Calculated properties

At the collision-limit rate theory on r²SCAN-D4//ωB97X-D3(BJ) level, the gas-phase ligand exchange CoCp2 + AlCl3 → CoCpCl + AlCpCl2 (remark: not checked against measurements; no saddle was found, and the real rate may be far lower; needs a change of spin, so may be far slower) shows a log10 of an upper bound on the rate constant in cm³ molecule⁻¹ s⁻¹ (100 °C, quartet path, high-pressure limit) of -20.5, a log10 of an upper bound on the rate constant in cm³ molecule⁻¹ s⁻¹ (200 °C, quartet path, high-pressure limit) of -17.7, a log10 of an upper bound on the rate constant in cm³ molecule⁻¹ s⁻¹ (300 °C, quartet path, high-pressure limit) of -15.9 and a log10 of an upper bound on the rate constant in cm³ molecule⁻¹ s⁻¹ (400 °C, quartet path, high-pressure limit) of -14.7.

At the collision-limit rate theory on PW6B95-D3(BJ)//ωB97X-D3(BJ) level, gas-phase ligand exchange between CuI and Zn(C$_2$H$_5$)$_2$ to form Cu(C$_2$H$_5$) and Zn(C$_2$H$_5$)I (remark: not checked against measurements; no saddle was found, and the real rate may be far lower) shows an upper-bound log₁₀[k$_∞$(100 °C)/(cm³ molec⁻¹ s⁻¹)] of -9.8, an upper-bound log₁₀[k$_∞$(200 °C)/(cm³ molec⁻¹ s⁻¹)] of -9.7, an upper-bound log₁₀[k$_∞$(300 °C)/(cm³ molec⁻¹ s⁻¹)] of -9.7 and an upper-bound log₁₀[k$_∞$(400 °C)/(cm³ molec⁻¹ s⁻¹)] of -9.6.

At the collision-limit rate theory on CCSD(T)//ωB97X-D3(BJ) level, the gas-phase protolysis AlCl3 + N2H4 → Al(NH2NH)Cl2 + HCl (remark: the same calculation in ωB97M-V missed its lab check on rates; no saddle was found, and the real rate may be far lower; the pair may be trapped as a complex; a second search found a slower path, over a saddle) shows an upper-bound log₁₀[k$_∞$(100 °C)/(cm³ molec⁻¹ s⁻¹)] of -15.2, an upper-bound log₁₀[k$_∞$(200 °C)/(cm³ molec⁻¹ s⁻¹)] of -14.0, an upper-bound log₁₀[k$_∞$(300 °C)/(cm³ molec⁻¹ s⁻¹)] of -13.2 and an upper-bound log₁₀[k$_∞$(400 °C)/(cm³ molec⁻¹ s⁻¹)] of -12.6.

According to collision-limit rate theory on r²SCAN-D4//ωB97X-D3(BJ), the gas-phase protolysis CuCl + CH3CH(CH3)OH → Cu(CH3CH(CH3)O) + HCl (remark: the same calculation in ωB97M-V missed its lab check on rates; no saddle was found, and the real rate may be far lower; the pair may be trapped as a complex) has an upper-bound log₁₀[k$_∞$(100 °C)/(cm³ molec⁻¹ s⁻¹)] of -24.7, an upper-bound log₁₀[k$_∞$(200 °C)/(cm³ molec⁻¹ s⁻¹)] of -21.6, an upper-bound log₁₀[k$_∞$(300 °C)/(cm³ molec⁻¹ s⁻¹)] of -19.6 and an upper-bound log₁₀[k$_∞$(400 °C)/(cm³ molec⁻¹ s⁻¹)] of -18.2.

According to collision-limit rate theory on PW6B95-D3(BJ)//ωB97X-D3(BJ), the gas-phase protolysis CuCl + N2H4 → Cu(NH2NH) + HCl (remark: the same calculation in ωB97M-V missed its lab check on rates; no saddle was found, and the real rate may be far lower; the pair may be trapped as a complex) has an upper-bound log₁₀[k$_∞$(100 °C)/(cm³ molec⁻¹ s⁻¹)] of -28.9, an upper-bound log₁₀[k$_∞$(200 °C)/(cm³ molec⁻¹ s⁻¹)] of -24.6, an upper-bound log₁₀[k$_∞$(300 °C)/(cm³ molec⁻¹ s⁻¹)] of -21.8 and an upper-bound log₁₀[k$_∞$(400 °C)/(cm³ molec⁻¹ s⁻¹)] of -19.9.

At the collision-limit rate theory on PW6B95-D3(BJ)//ωB97X-D3(BJ) level, the gas-phase reaction HfCl4 + SiH(OSiH3)3 → Hf(Si(OSiH3)3)Cl3 + HCl (second reactant: a molecular model of a hydride; surface modeled: silica) (remark: not checked against measurements; no saddle was found, and the real rate may be far lower; the new group bends back onto the metal, which a surface may not allow; one step's saddle wasn't found in DFT) shows an upper-bound log₁₀[k$_∞$(100 °C)/(cm³ molec⁻¹ s⁻¹)] of -39.9, an upper-bound log₁₀[k$_∞$(200 °C)/(cm³ molec⁻¹ s⁻¹)] of -33.6, an upper-bound log₁₀[k$_∞$(300 °C)/(cm³ molec⁻¹ s⁻¹)] of -29.6 and an upper-bound log₁₀[k$_∞$(400 °C)/(cm³ molec⁻¹ s⁻¹)] of -26.7.

At the collision-limit rate theory on PW6B95-D3(BJ)//ωB97X-D3(BJ) level, the gas-phase ligand exchange AlH(CH3)2 + AlH(CH3)2 → AlH2(CH3) + Al(CH3)3 (remark: not checked against measurements; no saddle was found, and the real rate may be far lower; the pair may be trapped as a complex) shows an upper-bound log₁₀[k$_∞$(100 °C)/(cm³ molec⁻¹ s⁻¹)] of -10.2, an upper-bound log₁₀[k$_∞$(200 °C)/(cm³ molec⁻¹ s⁻¹)] of -10.2, an upper-bound log₁₀[k$_∞$(300 °C)/(cm³ molec⁻¹ s⁻¹)] of -10.1 and an upper-bound log₁₀[k$_∞$(400 °C)/(cm³ molec⁻¹ s⁻¹)] of -10.1.

At the collision-limit rate theory on CCSD(T)//ωB97X-D3(BJ) level, gas-phase ligand exchange between ZrCl$_4$ and AlH$_3$ to form ZrHCl$_3$ and AlH$_2$Cl (remark: not checked against measurements; no saddle was found, and the real rate may be far lower) shows an upper-bound log₁₀[k$_∞$(100 °C)/(cm³ molec⁻¹ s⁻¹)] of -13.3, an upper-bound log₁₀[k$_∞$(200 °C)/(cm³ molec⁻¹ s⁻¹)] of -12.1, an upper-bound log₁₀[k$_∞$(300 °C)/(cm³ molec⁻¹ s⁻¹)] of -11.3 and an upper-bound log₁₀[k$_∞$(400 °C)/(cm³ molec⁻¹ s⁻¹)] of -10.8.

According to collision-limit rate theory on CCSD(T)//ωB97X-D3(BJ), gas-phase ligand exchange between HfI$_4$ and BH$_3$ to form HfHI$_3$ and BH$_2$I (remark: not checked against measurements; no saddle was found, and the real rate may be far lower) has an upper-bound log₁₀[k$_∞$(100 °C)/(cm³ molec⁻¹ s⁻¹)] of -24.4, an upper-bound log₁₀[k$_∞$(200 °C)/(cm³ molec⁻¹ s⁻¹)] of -20.8, an upper-bound log₁₀[k$_∞$(300 °C)/(cm³ molec⁻¹ s⁻¹)] of -18.3 and an upper-bound log₁₀[k$_∞$(400 °C)/(cm³ molec⁻¹ s⁻¹)] of -16.6.

According to collision theory for hard spheres 5 Å across, the gas-phase protolysis Cu(Me-amd) + HCOOH → Cu(HCOO) + HMe-amd (HMe-amd: N,N'-dimethylacetamidine, Me-amd: N,N'-dimethylacetamidinate) (remark: not checked against measurements; no saddle was found, and the real rate may be far lower; the pair may be trapped as a complex) has an upper-bound log₁₀[k$_∞$(100 °C)/(cm³ molec⁻¹ s⁻¹)] of -9.4, an upper-bound log₁₀[k$_∞$(200 °C)/(cm³ molec⁻¹ s⁻¹)] of -9.4, an upper-bound log₁₀[k$_∞$(300 °C)/(cm³ molec⁻¹ s⁻¹)] of -9.3 and an upper-bound log₁₀[k$_∞$(400 °C)/(cm³ molec⁻¹ s⁻¹)] of -9.3.

According to collision theory for hard spheres 5 Å across, the gas-phase oxidative addition Ru(PhEt) + H2 → RuH2(PhEt) (PhEt: ethylbenzene) (remark: not checked against measurements; no saddle was found, and the real rate may be far lower; one step's saddle wasn't found in DFT; needs a change of spin, so may be far slower; may be far slower at low pressure) has an upper limit of log10 of the reaction rate constant in cm³ per molecule per second (S = 0 pathway, 100 °C, P → ∞) of -8.8, an upper limit of log10 of the reaction rate constant in cm³ per molecule per second (S = 0 pathway, 200 °C, P → ∞) of -8.8, an upper limit of log10 of the reaction rate constant in cm³ per molecule per second (S = 0 pathway, 300 °C, P → ∞) of -8.7 and an upper limit of log10 of the reaction rate constant in cm³ per molecule per second (S = 0 pathway, 400 °C, P → ∞) of -8.7.

At the collision-limit rate theory on r²SCAN-D4//ωB97X-D3(BJ) level, gas-phase ligand exchange between AlF$_3$ and TiCl$_4$ to form AlClF$_2$ and TiCl$_3$F (remark: not checked against measurements; no saddle was found, and the real rate may be far lower) shows an upper-bound log₁₀[k$_∞$(100 °C)/(cm³ molec⁻¹ s⁻¹)] of -9.5, an upper-bound log₁₀[k$_∞$(200 °C)/(cm³ molec⁻¹ s⁻¹)] of -9.5, an upper-bound log₁₀[k$_∞$(300 °C)/(cm³ molec⁻¹ s⁻¹)] of -9.5 and an upper-bound log₁₀[k$_∞$(400 °C)/(cm³ molec⁻¹ s⁻¹)] of -9.4.

According to collision-limit rate theory on r²SCAN-D4//ωB97X-D3(BJ), the gas-phase ligand exchange MoCl4 + BH3 → MoHCl3 + BH2Cl (remark: not checked against measurements; no saddle was found, and the real rate may be far lower) has an upper-bound log₁₀[k$_∞$(100 °C)/(cm³ molec⁻¹ s⁻¹)] of -9.7, an upper-bound log₁₀[k$_∞$(200 °C)/(cm³ molec⁻¹ s⁻¹)] of -9.4, an upper-bound log₁₀[k$_∞$(300 °C)/(cm³ molec⁻¹ s⁻¹)] of -9.3 and an upper-bound log₁₀[k$_∞$(400 °C)/(cm³ molec⁻¹ s⁻¹)] of -9.2.

At the collision theory for hard spheres 5 Å across level, the gas-phase oxidative addition MoCp(CO)(NO) + HI → MoHCpI(CO)(NO) (remark: not checked against measurements; no saddle was found, and the real rate may be far lower; may be far slower at low pressure) shows an upper-bound log₁₀[k$_∞$(100 °C)/(cm³ molec⁻¹ s⁻¹)] of -9.6, an upper-bound log₁₀[k$_∞$(200 °C)/(cm³ molec⁻¹ s⁻¹)] of -9.6, an upper-bound log₁₀[k$_∞$(300 °C)/(cm³ molec⁻¹ s⁻¹)] of -9.5 and an upper-bound log₁₀[k$_∞$(400 °C)/(cm³ molec⁻¹ s⁻¹)] of -9.5.

At the collision-limit rate theory on ωB97M-V//ωB97X-D3(BJ) level, gas-phase ligand exchange between ScCl$_3$ and AlH$_3$ to form ScHCl$_2$ and AlH$_2$Cl (remark: not checked against measurements; no saddle was found, and the real rate may be far lower; the pair may be trapped as a complex) shows an upper-bound log₁₀[k$_∞$(100 °C)/(cm³ molec⁻¹ s⁻¹)] of -15.3, an upper-bound log₁₀[k$_∞$(200 °C)/(cm³ molec⁻¹ s⁻¹)] of -13.7, an upper-bound log₁₀[k$_∞$(300 °C)/(cm³ molec⁻¹ s⁻¹)] of -12.6 and an upper-bound log₁₀[k$_∞$(400 °C)/(cm³ molec⁻¹ s⁻¹)] of -11.8.

At the collision theory for hard spheres 5 Å across level, the gas-phase oxidative addition Ir(MeCp) + SiH2Cl2 → Ir(SiH2Cl)(MeCp)Cl (remark: not checked against measurements; no saddle was found, and the real rate may be far lower; needs a change of spin, so may be far slower; may be far slower at low pressure) shows an upper limit of log10 of the reaction rate constant in cm³ per molecule per second (S = 0 pathway, 100 °C, P → ∞) of -9.6, an upper limit of log10 of the reaction rate constant in cm³ per molecule per second (S = 0 pathway, 200 °C, P → ∞) of -9.5, an upper limit of log10 of the reaction rate constant in cm³ per molecule per second (S = 0 pathway, 300 °C, P → ∞) of -9.5 and an upper limit of log10 of the reaction rate constant in cm³ per molecule per second (S = 0 pathway, 400 °C, P → ∞) of -9.5.